r²SCAN molecular dynamics run on hydroxylated monoclinic HfO2(-111), with 2.3 terminal OH and 2.3 bridging OH per nm², then modified (OH replaced by F: 3.1 per nm²), recoil ejection of HfF from the surface, kick along the outward normal to the group HfF as a whole with ligands that it shared with its neighbours, which has 6 Hf-O and 1 F-Hf bonds to the surface and whose Hf lies 2.01 Å below the highest atom, 1.31 nm² cell at 0 K, one trajectory after a recoil of 20.18 eV, the departing fragment being the kicked atoms with any ligands that hung on them, less any that have broken away (remark: may be off, as the trajectory didn't conserve energy well) finished: vertical rise of the escaping fragment at 11.8 fs = 0.51 Å, vertical rise of the escaping fragment at 25.3 fs = 1.04 Å, vertical rise of the escaping fragment at 38.8 fs = 1.50 Å, vertical rise of the escaping fragment at 56.8 fs = 2.04 Å, vertical rise of the escaping fragment at 75.95 fs = 2.51 Å, vertical rise of the escaping fragment at 101.45 fs = 3.01 Å